First-principles data

Si3H8* → SiH3SiH2* + SiH3* on the Si-terminated C49-TiSi2(021) surface (a < c < b) / rev-vdW-DF2 (remark: this method missed its lab check; an adsorbate has partly split; further bonds break past the saddle) / activation energy from the adsorbed reactant: 0.16 eV
F atom elimination from SbO2F upon gas-phase electron capture to leave the SbO2⁻ anion / PBE0-D3(BJ)//ωB97X-D3(BJ) (remark: not checked against measurements) / thermochemical threshold at 0 K: 0.14 eV
amorphous HfO2 and amorphous SiO2 between TiN(001) electrodes with 1.7 more O per nm², Si atom (bonded to 4 O at 1.61 to 1.63 Å; 3.5 Å into the amorphous SiO2 from the electrode's outer plane) in a stack / PBEsol ΔSCF on r²SCAN geometries (remark: atoms' shifts narrowly missed their lab check; one small model of the interface; the oxide's binding energies are probably too high) / Si 2p binding energy relative to the Fermi level, calibrated to one measured line: 102.65 eV
amorphous In-Ga-Zn oxide (In:Ga:Zn = 5:1:6), O atom (bonded to 2 In and 2 Zn; 3.10 Å from the defect) at an O vacancy holding one H (charge +1; as H on metal; the missing O was bonded to 3 In; nearest metals In at 2.1 Å, In at 2.3 Å, In at 2.6 Å, In at 2.9 Å and In at 3.3 Å) / HSE06 on r²SCAN geometries (remark: such values missed their lab check; a learned potential made the glass) / electric quadrupole coupling constant C_Q of the O-17 nucleus: -1.35 MHz
diamond cubic Si (Fd-3m), B on Si's site next to interstitial F, charge 0, C1 but nearly Cs symmetry, atom: the defect's B, with 4 Si as neighbours / r2SCAN / maximum eigenvalue of the atom's 3×3 on-site Hessian block (all other atoms frozen): 15.7 eV/Å² / middle eigenvalue of the on-site force-constant matrix with all other atoms held fixed: 13.1 eV/Å² / self-force constant along the softest principal axis with the rest of the lattice frozen: 12.5 eV/Å²
pair of neutral Be and Tc atoms in vacuum, sign convention: + for a positive Tc end, state: lowest found / scalar-relativistic r²SCAN / net electric dipole at a pair distance of 0.1 Å: 1.10 D / net electric dipole at a pair distance of 0.125 Å: 1.06 D / net electric dipole at a pair distance of 0.15 Å: 1.02 D / net electric dipole at a pair distance of 0.2 Å: 1.03 D / net electric dipole at a pair distance of 0.25 Å: 1.13 D / net electric dipole at a pair distance of 0.3 Å: 1.09 D
gas-phase oxidative addition Ru(chd)(CO)2 + NH3 → RuH(NH2)(chd)(CO)2, chd: 1,3-cyclohexadiene / PBE0-D3(BJ)//ωB97X-D3(BJ) (remark: the same calculation in ωB97M-V missed its lab check on transition metals' reaction enthalpies) / enthalpy change from reactants to products at 298 K: 23.1 kJ/mol
SiHF2 + Br⁺ + 2e⁻ channel in the electron ionization of gas-phase SiHF2Br / B2GP-PLYP-D3(BJ)//ωB97X-D3(BJ) (remark: not checked against measurements) / thermochemical threshold at 0 K: 15.83 eV
Y-substituted wurtzite GaN (8.33% cation-site substitution), (0001) film, +3% biaxial strain, one Ga44Y4N48 SQS / r2SCAN (remark: not checked against measurements) / c-axis longitudinal acoustic velocity with piezoelectric stiffening: 7.31 km s⁻¹
pair of neutral C and Re atoms in vacuum, lowest-energy electronic state found / scalar-relativistic r²SCAN / E_HOMO at R = 0.2 Å: -3.13 eV / E_HOMO at R = 0.25 Å: -3.13 eV / E_HOMO at R = 0.3 Å: -3.16 eV / E_HOMO at R = 0.35 Å: -3.29 eV / E_HOMO at R = 0.4 Å: -3.47 eV / E_HOMO at R = 0.45 Å: -3.59 eV
pristine Mo(110), inhibitor layer of 3-hexyne (bound by hexyne → C6H9* + ½ H2), surface cell area 1.54 nm² / r²SCAN+rVV10 (remark: this method missed its lab check on layers' densities and losses) / saturation coverage θ_sat (filled until no sites remain or further molecules gain over 2.0 eV less than the first): 3.3 molecules per nm²
ferroelectric Pca21-phase HfO2 with uncompensated V_O (1.56% of O sites), (111) film at 0% biaxial strain, Hf32O63 cell, lowest unconstrained path found for polarization reversal in 32 formula units / HSE06 on r²SCAN+rVV10 geometries (remark: not checked against measurements; a path that begins at a vacancy wasn't tried) / ferroelectric switching energy barrier: 54.9 meV per formula unit
amorphous indium gallium zinc oxide with an atomic ratio of In:Ga:Zn = 1:1:4, In atom (bonded to 5 O; 3.73 Å from the defect) at an O vacancy holding one H (charge -1; as H on metal; the missing O was bonded to 1 In, 1 Ga and 1 Zn; nearest metals Ga at 2.0 Å, In at 2.1 Å, Zn at 2.4 Å, In at 3.2 Å and Zn at 3.5 Å) / HSE06 on r²SCAN geometries (remark: such values missed their lab check, which had only other elements; a learned potential made the glass; it may ionize in a larger cell; metals trap two of the electrons, and in HSE06 such forms are almost never as stable as charge +1; the sign means little, as η is near 1) / ¹¹⁵In NMR quadrupolar coupling parameter C_Q: 207 MHz
B2 NiAl (Pm-3m), Mg on Ni's site / r2SCAN (remark: not checked against measurements) / relaxation volume ΔV_rel: 9.2 Å^3 / rate of change of formation energy with (001) in-plane biaxial tensile strain: -73 meV/% / dE_f/dε (uniaxial stress ∥ [100], tensile ε > 0): -22 meV/%
H2* → 2 H* on EtCp-precovered Ru(10-15) (2.4 EtCp/nm²), supercell area of 1.69 nm² / rev-vdW-DF2 (remark: not checked against measurements; it may split as it lands) / reaction energy at infinite separation of the adsorbed species: -0.76 eV
monoclinic zirconium dioxide, Zr_i, charge -1, spin 1/2, about C1 symmetry, nucleus: Zr with 7 O at 2.14 to 2.31 Å and 1 Zr at 2.67 Å, with the most spin / r²SCAN on HSE06 geometries (remark: hardly checked against measurements for such a metal; much of the isotropic part may be the PAW potential's error; the isotropic part is numerically unsure by about 3 MHz; the orbital term is left out, and may be large; the isotropic part lacks core polarization; in a test radical the isotropic part was over 25% off the all-electron value) / ⁹¹Zr isotropic hyperfine coupling constant: -20.2 MHz